DFT results

Ba<sub>2</sub>LaTaO<sub>6</sub> (space group R-3, No. 148) | PBEsol | theoretical largest spacing between adjacent energy levels near the Fermi level: 3.582 eV | theoretical energy gap between occupied and unoccupied states: 3.582 eV